First-principles data

monoclinic Hf2In2MnS6 [C2/m]
functional: MACE-MPA-0 (machine-learned potential)
V/N: 24.5 Å³ per atom